Calculated properties

formula; symmetry; case; theory; γ_surf [J/m^2]
ThScGe; I4/mmm; (112) surface; r2SCAN; 1.22
V2ReTc(100) slab; #225; -; r2SCAN+rVV10; 4.19
CsNbRh5As2; P4/mmm; (001) surface, another cut; PBE; 0.51
LaTc3B2(10-11) slab; #191; -; PBE; 1.78